| Compound | Space group | Case | Functional | Remark | Result |
|---|---|---|---|---|---|
| β-Si3N4(0001) (NH2: 6.0 nm⁻², NH: 6.0 nm⁻²) | - | band of the antisymmetric Si-N stretch of N bonded to Hf and two Si (one mode per cell) at the reacting site before the step N-H* + N-Hf(NH2)3* → (N)2Hf(NH2)2* + NH3 (earlier: HfCl4 binds at N-H and loses Cl as HCl, then NH3 replaces the grafted group's Cl with NH2, releasing HCl (three times)), simulation cell of 1.5 nm² | r2SCAN+rVV10 | such values missed their lab check in r2SCAN+rVV10 | harmonic wavenumber 1053 cm-1; harmonic wavenumber with D in place of H 1052 cm-1 |
| OH-terminated amorphous InGaZnO4 (6.9 OH nm⁻²) | - | band of the O-H stretch of hydrogen-bonded OH bonded to two Zn (one mode per cell) at the reacting site before the step O-H* + O-AlMe2* → (O)2AlMe* + CH4 (earlier: AlMe3 monomer binds at O-H and loses Me as CH4), simulation cell of 1.2 nm² | rev-vdW-DF2 | such values missed their lab check in r2SCAN+rVV10; one small patch, and a learned potential made the glass | harmonic wavenumber 3361 cm-1 |
| hydroxylated (001) face of monoclinic-phase HfO2 with bridge-bonded OH at an areal density of 7.6 nm⁻² | - | band of the bend of OH bonded to two Hf (mixed with the antisymmetric Hf-O stretch of O bonded to three Hf; the 4th highest in wavenumber of 4 such; one mode per cell) at the reacting site before the step O-H* + (O)2HfCl2* → (O)3HfCl* + HCl (earlier: HfCl4 binds at O-H and loses Cl as HCl, then the grafted group loses Cl as HCl to another O-H; one surface proton had also moved), simulation cell of 1.1 nm² | DFT-PBEsol | such values missed their lab check in r2SCAN+rVV10; less sure, as it couples to atoms that were held | harmonic wavenumber 724 cm-1 |
| α-cristobalite SiO2(101) surface with 4.9 single silanol groups per nm² | - | band of the O-H stretch of weakly hydrogen-bonded OH bonded to Si (the lower in wavenumber of 2 such; 2 modes per cell) at the reacting site before the step O-SiMe3* + Si2Cl6 → O-Si(SiCl3)Cl2* + SiMe3Cl (earlier: SiMe3(NMe2) binds at O-H and loses NMe2 as HNMe2; SiCl3 = trichlorosilyl), simulation cell of 1.6 nm² | DFT-PBEsol | such values missed their lab check in r2SCAN+rVV10 | harmonic wavenumber (intensity-weighted mean) 3491 cm-1 |
| clean Ir(111) surface | - | band of the symmetric Ir-C stretch of CH bonded to two C and Ir (one mode per cell) at the reacting site after the step RuCp2 → Ru(C5H5)* + C5H5*, simulation cell of 1.0 nm² | r2SCAN+rVV10 | such values missed their lab check in r2SCAN+rVV10; the product may have lower forms | harmonic wavenumber 376 cm-1; harmonic wavenumber with D in place of H 372 cm-1 |
| Si(001)-(2×1) slab with the remaining surface sites passivated by hydrogen | - | band of the Si-Cl stretch of Cl bonded to Si (one mode per cell) at the reacting site before the step Cl* + H* → HCl(g) (with one atom from each of two neighbouring top atoms that aren't dimerised (SiH-Cl and SiH-H); each site atom also has an outer H), simulation cell of 2.4 nm² | DFT-PBEsol | - | harmonic wavenumber 521 cm-1 |
| α-Al2O3 | R-3c | C on Al's site next to a vacancy of Al, charge +2, C1 but nearly C3 symmetry, local vibrational mode: the 2nd highest of 3 | DFT (r2SCAN) | its lab check passed, but had no case like this; the ground state's spin is unsure; a nearby empty level may soften the modes too much | harmonic wavenumber 1461 cm-1; harmonic wavenumber (¹³C in place of ¹²C at the defect's C) 1419 cm-1 |
| wurtzite GaN | P63mc | Mg on Ga's site next to Si on Ga's site, charge 0, C1 symmetry, local vibrational mode: the 7th highest of 9, in a phonon gap | DFT (r2SCAN) | its lab check passed, but had no case like this | harmonic wavenumber 416 cm-1; harmonic wavenumber (³⁰Si in place of ²⁸Si at the defect's Si) 411 cm-1; harmonic wavenumber (²⁶Mg in place of ²⁴Mg at a nearby Mg) 412 cm-1 |
| MgO | Fm-3m | Ti on Mg's site next to interstitial H, charge 0, C3v symmetry, local vibrational mode: the 2nd highest of 2, 2-fold degenerate | RPBE at r2SCAN's lattice | - | harmonic wavenumber 1555 cm-1 |
| clean Ru(0001) surface | - | gain peak (mostly the C-H stretch of CH3 bonded to N; the 4th highest in wavenumber of 4 such) in the infrared difference spectrum (after less before, reacting groups only, field normal to the surface, 20 cm-1 line width) of the step Ta(NMe2)5 → Ta(NMe2)4* + NMe2*, simulation cell of 1.0 nm² | r2SCAN+rVV10 | such values missed their lab check in r2SCAN+rVV10; the product may have lower forms | harmonic wavenumber 2953 cm-1 |
| 4H-CSi | - | Si_C-Ti_Si complex, 4H polytype, charge +3, Cs symmetry, local vibrational mode: the 3rd highest of 6, mostly of atoms other than the defect's Si, in a phonon gap | HSE06 at r2SCAN's lattice | its lab check passed, but had no case like this; the ground state's spin is unsure | harmonic wavenumber 690 cm-1 |
| clean Al(111) surface | - | band of the C-C stretch of CH bonded to two C (mixed with the bend of CH bonded to Al and two C; bend of CH bonded to two C and Ru; the 4th highest in wavenumber of 4 such; one mode per cell) at the reacting site after the step RuCp2 → Ru(C5H5)* + C5H5*, simulation cell of 1.1 nm² | rev-vdW-DF2 | such values missed their lab check in r2SCAN+rVV10; the product may have lower forms | harmonic wavenumber 996 cm-1 |
| clean Mo(110) surface | - | band of the antisymmetric deformation of CH3 bonded to three Mo (mixed with the umbrella of CH3 bonded to three Mo; the lower in wavenumber of 2 such; one mode per cell) at the reacting site after the step NMe2* → NMe* + CH3* (earlier: NMe2 is adsorbed alone), simulation cell of 1.1 nm² | DFT-PBEsol | such values missed their lab check in r2SCAN+rVV10; the product may have lower forms | harmonic wavenumber 1227 cm-1 |
| 2H-MoS2 | P6_3/mmc, No. 194 | N_S-Ti_Mo complex, 2H polytype, at the measured lattice, charge -1, Cs symmetry, local vibrational mode: the 2nd highest of 5, mainly a stretch of Ti-N | DFT (r2SCAN) | - | harmonic wavenumber 576 cm-1; harmonic wavenumber (¹⁵N in place of ¹⁴N at the defect's N) 560 cm-1; harmonic wavenumber (⁴⁶Ti in place of ⁴⁸Ti at a Ti 1.96 Å from the defect's N) 578 cm-1 |
| bare W(110) | - | band of the symmetric Mo-C stretch of C bonded to Mo and O (one mode per cell) at the reacting site after the step Mo(CO)6 → Mo(CO)5* + CO*, 1.1 nm² cell | rev-vdW-DF2 | such values missed their lab check in r2SCAN+rVV10; the product may have lower forms | harmonic wavenumber 403 cm-1 |
| B4 OZn | - | Al_Zn-V_Zn complex, charge -1, C1 symmetry, local vibrational mode: the 3rd highest of 7 found about its light atoms | RPBE at r2SCAN's lattice | its lab check passed, but had no case like this; the defect has a further local mode, which wasn't calculated | harmonic wavenumber 668 cm-1 |
| rutile SnO2 | P42/mnm | Si on Sn's site, charge 0, D2h symmetry, local vibrational mode: the highest of 3, mostly of atoms other than the defect's Si, in a phonon gap | PBEsol at r2SCAN's lattice | its lab check passed, but had no case like this | harmonic wavenumber 430 cm-1 |
| clean Si0.5Ge0.5(001) (2 × 1) | - | band of the bend of SiH bonded to two Ge and Si (2 modes per cell) at the reacting site after the step Si2H6(g) → Si2H5* + H* (at the two atoms of one dimer (bare Si and bare Si)), simulation cell of 2.5 nm² | DFT-PBEsol | the product may have lower forms | harmonic wavenumber (intensity-weighted mean) 575 cm-1 |
| cubic TeZn | - | V_Te-H_i complex, charge +1, C2v symmetry, further mode above the host's phonon bands: the only one, largest on a Zn with 3 Te as neighbours | DFT (r2SCAN) | - | harmonic wavenumber 219 cm-1 |
| baddeleyite (O2Zr) | - | C_O-Y_Zr complex, charge +3, at a 3-fold site of O, C1 symmetry, local vibrational mode: the highest of 3, mainly a stretch of O-C | RPBE at r2SCAN's lattice | its lab check passed, but had no case like this | harmonic wavenumber 1286 cm-1 |
| alpha-quartz GeO2 | P3_121, No. 152 | P_Ge center, charge +1, C2 symmetry, local vibrational mode: the 4th highest of 9, mostly of atoms other than the defect's P | DFT (r2SCAN) | its lab check passed, but had no case like this | harmonic wavenumber 1047 cm-1 |
| cubic O3Sc2 | - | V_O-H_i complex, charge 0, C1 symmetry, local vibrational mode: the highest of 2 | RPBE at r2SCAN's lattice | the H fills the vacancy | harmonic wavenumber 1274 cm-1 |
| AlN(10-10), with one NH2 on each top Al and one H on each top N | - | band of the rock of CH3 bonded to N (mixed with the antisymmetric N-C stretch of CH3 bonded to N; the 3rd highest in wavenumber of 3 such; 6 modes per cell) at the reacting site after the step N-H* + Hf(NMe2)4 → N-Hf(NMe2)3* + HNMe2, 0.9 nm² cell | rev-vdW-DF2 | the product may have lower forms | harmonic wavenumber (intensity-weighted mean) 1053 cm-1 |